| formula | system | theory | remark | result |
|---|---|---|---|---|
| a shorted capacitor of wurtzite Al0.75Sc0.25N (0001) between Zr-ended ZrB2(0001) electrodes | 8 cation planes thick, ordered alloy with zigzag chains of the rarer cation, AlB2-type ZrB2 strained to fit the film, abrupt single-domain model, at the interface that the polarization points away from | r2SCAN+rVV10 | not checked against measurements | vertical distance between the outermost film cations and the electrode's surface plane 2.39 angstrom; buckling Δz of the first electrode plane 0.01 angstrom; Q<sub>Bader</sub>/A of the electrode's nearer half 6.67 e/nm²; average Bader charge per N atom in the film's outermost N layer -2.25 e; maximum vertical offset Δz of the film's N from its outermost cations (positive toward the electrode) 0.72 angstrom |
| (111)-oriented polar orthorhombic Hf<sub>0.5</sub>Zr<sub>0.5</sub>O<sub>2</sub> (space group Pca2_1) between short-circuited (0001)-oriented ruthenium electrodes | 6 cation planes thick, ordered alloy, hcp Ru strained to fit the film, abrupt single-domain model, polarization counted from cubic fluorite, with 1/2 H added for each outermost cation at its top interface, polarized toward the top interface, at the interface that the polarization points toward | r2SCAN+rVV10 | not checked against measurements | vertical distance between the outermost film cations and the electrode's surface plane 2.91 angstrom; buckling Δz of the first electrode plane 0.13 angstrom; Q<sub>Bader</sub>/A of the electrode's nearer half 0.66 e/nm²; average Bader charge per H atom in the film's outermost H layer -0.40 e; average Bader charge per O atom in the film's outermost O layer -1.27 e; maximum vertical offset Δz of the film's H from its outermost cations (positive toward the electrode) 1.35 angstrom |